Q: What does PET-OMAD-S (machine-learned potential) give for a neutral missing gold atom in tetragonal Ba3Pd4Au4 [I-42m] (33-atom supercell, elemental reference states)?
A: The formation enthalpy is 1.0 eV.

Q: What does DFT-HSE06 give for a neutral missing zirconium atom in cubic Zr4As3 [I-43d] (Zr-rich case, periodic cell with 28 atoms) (remark: doubtful: it includes the strain energy of another functional's geometry)?
A: The formation enthalpy is 1.7 eV.

Q: What does DFT-r2SCAN give for a neutral germanium-on-ruthenium antisite in tetragonal LaNiRuGe2 [I-4m2] (25-atom supercell, elemental reference states)?
A: The formation enthalpy is 1.1 eV.

Task: estimate the MACE-MPA-0 (machine-learned potential) result for a neutral missing aluminum atom (next to 5 Al, 8 Fe and 1 Ta) in tetragonal TaFe4Al3 [P4/mmm] (32-atom supercell, elemental reference states).
Answer: formation enthalpy 3.0 eV

Q: What does BEEF-vdW give for a neutral Pt-on-Ag antisite in ZrPt6Ag [P4/mmm] (32-atom cell, from the pure elements)?
A: The formation enthalpy is 0.0 eV.

Q: What does DFT-r2SCAN give for a neutral cadmium-on-lithium antisite in tetragonal LiCdPSe4 [I-4] (35-atom supercell, elemental reference states)?
A: The formation enthalpy is 2.4 eV.

Q: What does DFT-r2SCAN give for a neutral Si interstitial in La2Pt4AlSi3 [C222] (30-atom cell, from the pure elements)?
A: The formation enthalpy is 1.8 eV.

Task: estimate the DFT-PBEsol result for a neutral H interstitial in TaNb2 [Cmmm] (24-atom cell, Ta-rich).
Answer: formation enthalpy -0.5 eV

Q: What does DFT-r2SCAN give for a neutral Ga vacancy in Sc4RuCu2Ga [R-3m] (32-atom cell, from the pure elements)?
A: The formation enthalpy is 2.2 eV.

Q: What does rMS-RPBEl give for a neutral Sn-on-In antisite in BaPt2InSn [P-1] (30-atom cell, from the pure elements) (remark: doubtful: it includes the strain energy of another functional's geometry)?
A: The formation enthalpy is -0.4 eV.

Task: estimate the DFT-HSE06 result for a neutral missing oxygen atom in cubic SrW4O12 [Im-3m] (34-atom supercell, elemental reference states) (remark: doubtful: it includes the strain energy of another functional's geometry).
Answer: formation enthalpy 5.8 eV

Task: estimate the DFT (LDA) result for a neutral missing tin atom (site 2 of 4) in monoclinic Sn4Si4CGe7 [Pm] (32-atom supercell, elemental reference states) (remark: doubtful: it includes the strain energy of another functional's geometry).
Answer: formation enthalpy 2.5 eV

Task: estimate the DFT-HSE06 result for a neutral Na-on-Rb antisite in Rb2NaAsF6 [Fm-3m] (40-atom cell, from the pure elements) (remark: doubtful: it includes the strain energy of another functional's geometry).
Answer: formation enthalpy 0.3 eV

Task: estimate the DFT (LDA) result for a neutral Co-on-Ni antisite in Y2CoNiB2N2 [P-4m2] (32-atom cell, from the pure elements) (remark: doubtful: it includes the strain energy of another functional's geometry).
Answer: formation enthalpy 0.0 eV

Task: estimate the DFT-PBEsol result for a neutral missing manganese atom (next to 4 Co and 4 Mn) in cubic Mn2CoIn [F-43m] (32-atom supercell, elemental reference states) (remark: doubtful).
Answer: formation enthalpy 1.9 eV

Task: estimate the DFT-HSE06 result for a neutral Sb-on-As antisite (site 2 of 3) in In5AlAs3Sb3 [P3m1] (36-atom cell, from the pure elements) (remark: doubtful: it includes the strain energy of another functional's geometry).
Answer: formation enthalpy 0.2 eV

Q: What does DFT-PBEsol give for a neutral titanium-on-antimony antisite in monoclinic Ti10NiSnSb4 [C2] (32-atom supercell, elemental reference states)?
A: The formation enthalpy is 2.2 eV.

Task: estimate the DFT-r2SCAN result for a neutral missing scandium atom in cubic ScHfMo4 [F-43m] (24-atom supercell, elemental reference states).
Answer: formation enthalpy 5.4 eV

Q: What does r2SCAN+D3(BJ) give for a neutral missing vanadium atom in tetragonal MgVGe [P4/nmm] (24-atom supercell, elemental reference states)?
A: The formation enthalpy is 2.2 eV.

Task: estimate the MACE-MPA-0+D3(BJ) (machine-learned potential) result for a neutral Li interstitial in AgS2 [P2/c] (24-atom cell, S-rich).
Answer: formation enthalpy -1.9 eV

Task: estimate the DFT-r2SCAN result for a neutral aluminum-on-arsenic antisite (site 2 of 2) in triclinic GaAl2N2As [P1] (24-atom supercell, elemental reference states).
Answer: formation enthalpy 3.2 eV

Task: estimate the DFT-PBEsol result for a neutral aluminum-on-phosphorus antisite (site 1 of 2) in trigonal Al3P2As [P3m1] (24-atom supercell, elemental reference states) (remark: doubtful).
Answer: formation enthalpy 3.9 eV

Task: estimate the DFT-HSE06 result for a neutral missing aluminum atom in trigonal AlB2As3 [P3m1] (54-atom supercell, elemental reference states) (remark: doubtful: it includes the strain energy of another functional's geometry).
Answer: formation enthalpy 1.5 eV

Task: estimate the PBEsol+D3(BJ) result for a neutral In-on-Ag antisite (5-fold site) in La2Ag3Zn4In [P-4m2] (30-atom cell, from the pure elements) (remark: doubtful: it includes the strain energy of another functional's geometry).
Answer: formation enthalpy -0.6 eV

Task: estimate the r2SCAN+D4 result for a neutral missing nitrogen atom in orthorhombic C3N [Cmmm] (C-rich case, periodic cell with 32 atoms).
Answer: formation enthalpy 4.6 eV

Task: estimate the DFT-r2SCAN result for a neutral missing scandium atom in cubic YScAgIn [F-43m] (32-atom supercell, elemental reference states).
Answer: formation enthalpy 1.8 eV

Q: What does DFT-PBEsol give for a neutral missing aluminum atom in tetragonal Ti2AlSn [P4/mmm] (32-atom supercell, elemental reference states)?
A: The formation enthalpy is 2.0 eV.

Q: What does TPSS give for a neutral Sb-on-Al antisite (next to 1 As and 3 P) in Al4PAsSb2 [R3m] (32-atom cell, from the pure elements) (remark: doubtful: it includes the strain energy of another functional's geometry)?
A: The formation enthalpy is 2.1 eV.

Task: estimate the DFT-r2SCAN result for a neutral missing silver atom (site 3 of 3) in triclinic La4Pd2Ag5 [P-1] (33-atom supercell, elemental reference states).
Answer: formation enthalpy 0.5 eV

Task: estimate the DFT-PBEsol result for a neutral missing lanthanum atom in tetragonal La4PdNi [P4/mcc] (24-atom supercell, elemental reference states).
Answer: formation enthalpy 1.4 eV

Task: estimate the DFT-r2SCAN result for a neutral Pd-on-Al antisite (8-fold site) in Pd5CuAl6 [P2/m] (24-atom cell, from the pure elements) (remark: doubtful: it includes the strain energy of another functional's geometry).
Answer: formation enthalpy 0.5 eV

Task: estimate the DFT-r2SCAN result for a neutral W vacancy (site 1 of 2) in Nb5W3 [P4/mmm] (32-atom cell, Nb-rich).
Answer: formation enthalpy 2.6 eV